DFT results

At the r2SCAN level, orthorhombic Ba2Ir2N3F3 (Fmm2) (remark: doubtful: it includes the strain energy of another functional's geometry) shows an energy of formation of -1.45 eV/atom.
According to PBE+U, orthorhombic LiMnIrO4 (Imma) has an energy of formation of -1.74 eV/atom.
At the PET-OMat-S (machine-learned potential) level, monoclinic ordered In0.5Al0.25Ga0.25P0.75As0.25 (Cm) shows an energy of formation of -0.35 eV/atom.
At the PBE+D3(BJ) level, orthorhombic LiPb (Fdd2) shows an energy of formation of -0.23 eV/atom. In experiments on LiPb (ζ), the formation enthalpy is -61.2 kJ/mol.
According to r2SCAN, monoclinic Pb2ZnO3 (C2/m) has an energy of formation of -1.27 eV/atom.
At the LDA level, trigonal GaBAsSb (P3m1) shows an energy of formation of 0.25 eV/atom.
According to PBE, monoclinic In3Sb3P4As2 (Cm) has an energy of formation of 0.07 eV/atom.
At the LDA level, HfPtSi (F-43m) shows an energy of formation of -1.04 eV/atom.
According to SevenNet-0 (machine-learned potential), orthorhombic YScInN3 (Imm2) has an energy of formation of -1.15 eV/atom.
According to PBEsol, orthorhombic Ge2SnS2Se (Imm2) has an energy of formation of -0.30 eV/atom.
According to LDA, orthorhombic In3Cu3Sb2 (Pmm2) has an energy of formation of 0.12 eV/atom.
According to rev-vdW-DF2, Pb5C4Ge (R3m) has an energy of formation of 1.29 eV/atom.
At the PBE+D3(BJ) level, trigonal ordered WSe1.5Te0.5 (P3m1) shows an energy of formation of -0.42 eV/atom.
At the LDA level, LiBSiO4 (I-4) (remark: doubtful: it includes the strain energy of another functional's geometry) shows an energy of formation of -2.93 eV/atom.
At the WC level, rhombohedral Sr2Hg4CdSn (R-3m) (remark: doubtful: it includes the strain energy of another functional's geometry) shows an energy of formation of -0.47 eV/atom.
According to PBE+U, orthorhombic Y2CrSbO7 (Imma) has an energy of formation of -3.05 eV/atom.
According to PET-OMat-S+D3(BJ) (machine-learned potential), rhombohedral CdCl2 (R-3m) has an energy of formation of -1.35 eV/atom. Measurements on CdCl2 (R-3m) find a formation enthalpy of -93.6 kcal/mol (CdCl2 type, 298 K).
At the revPBE level, Fe3IrPt3Ni5 (Pmmm) (remark: doubtful: it includes the strain energy of another functional's geometry) shows an energy of formation of -0.07 eV/atom.
At the r2SCAN level, hexagonal Ca4As2Se (P-6m2) shows an energy of formation of -1.30 eV/atom.
According to RPBE, CaLa2SnO6 (R-3) (remark: doubtful: it includes the strain energy of another functional's geometry) has an energy of formation of -2.64 eV/atom.
According to MS2, hexagonal VSe (P63/mmc) (remark: not the ground state; doubtful: it includes the strain energy of another functional's geometry) has an energy of formation of -0.83 eV/atom.
At the PBEsol level, trigonal Ti2CN (P3m1) (remark: doubtful: it includes the strain energy of another functional's geometry) shows an energy of formation of -1.43 eV/atom.
According to PBE, Hf4NbN5 (Immm) (remark: doubtful: it includes the strain energy of another functional's geometry) has an energy of formation of -1.67 eV/atom.
According to PBEsol, V2WMoSi8 (Cmm2) has an energy of formation of -0.53 eV/atom.